Task: estimate the HISS result for C on Si's site with added H near the SiO2/4H-SiC(11-20) interface (depth 2.3 Å in 4H-SiC, interface 1) (remark: one site in one model; the same calculation in HSE06 missed its lab check).
Answer: transition level above valence band of 4H-SiC (0/-1) 3.16 eV